Simulation summary

Ba3NbAs4 [Pnma] | r²SCAN+rVV10 | avg. Bader vol. (Ba) 28.7 Å3 | avg. Bader vol. (Nb) 18.2 Å3 | avg. Bader vol. (As) 36.2 Å3
Ba4SrAl5Ge [P-6m2] | r2SCAN | occupation n_4p per Ge atom 4.2 | occupied Ge 4p band centre relative to EF -0.87 eV
Pr₂Ni₅B₄ [C2/m, No. 12] | r2SCAN | absorptive part of the interband relative permittivity at 3 eV 13 | absorptive part of the interband relative permittivity at 5 eV 7.4
Hg₂Co₂SF₆ [Fd3̄m, No. 227] | r²SCAN+U | Co spin moment magnitude (with SOC) 2.66 μ_B
Hg(OH)F [P212121] | r2SCAN | modulus of rigidity (G) 13.2 GPa | Young's modulus 36.1 GPa | Poisson's coefficient ν 0.37 | volumetric mass density 7.69 g/cm3 | bulk modulus 42.4 GPa | A^U 1.5
KGaH₂ [Cmcm, No. 63] | r2SCAN | average net Bader charge per K atom 0.82 e | average net Bader charge per Ga atom 0.25 e | average net Bader charge per H atom -0.53 e
K₅InBr₆ [C2/m, No. 12] | r²SCAN+SOC | spin-orbit-induced spin splitting in the valence band 0.00 meV | coefficient α of the SOC-induced valence-band spin splitting 0.00 eV Å | SOC-induced conduction-band spin splitting 0.00 meV | conduction-band spin-splitting coefficient α 0.00 eV Å
ScRhPd₂ [P4/mmm, No. 123] | r2SCAN | reflectance at a wavelength of 450 nm 62 % | reflectance at a wavelength of 550 nm 49 % | reflectance at a wavelength of 633 nm 48 % | reflectance at a wavelength of 650 nm 49 %